{"compound": "strontium- and germanium-codoped wurtzite GaN, with 16.7% and 16.7% of cation sites occupied, respectively", "system": "fully relaxed, single Ga₃₂Sr₈Ge₈N₄₈ SQS, single domain", "method": "r2SCAN+rVV10", "remark": "not checked against measurements; linear only in small strains; functionals disagree widely", "piezoelectric constant e33 [C/m²]": -0.79}
{"compound": "the gas-phase dissociation GeCl4(PMe3) → GeCl3(PMe3) + Cl", "method": "ωB97M-V//ωB97X-D3(BJ)", "remark": "not checked against measurements", "bond dissociation energy at 0 K [eV]": 3.22}
{"compound": "amorphous InGaZnO4 of low density (4.75 g/cm³)", "system": "Ga atom (bonded to 4 O; 3.70 Å from the defect) at interstitial H (charge -1; as H on metal; nearest metals Ga at 1.7 Å, Zn at 1.8 Å, Ga at 3.1 Å, In at 3.4 Å and In at 3.5 Å)", "method": "r²SCAN", "remark": "such values missed their lab check; a learned potential made the glass; usually not the lowest form at this charge", "quadrupole coupling C_Q of ⁷¹Ga [MHz]": -16.4, "field-gradient asymmetry η": 0.31}
{"compound": "Cu on Zr's site in free-standing monolayer 1T-ZrS2", "method": "r2SCAN+rVV10", "remark": "such values missed their lab check", "transition level above valence band (0/-1) [eV]": 0.59, "transition level below conduction band (0/-1) [eV]": 0.95, "transition level relative to the vacuum level (0/-1) [eV]": -6.21, "transition level above valence band (-1/-2) [eV]": 1.27, "transition level below conduction band (-1/-2) [eV]": 0.27, "transition level relative to the vacuum level (-1/-2) [eV]": -5.53}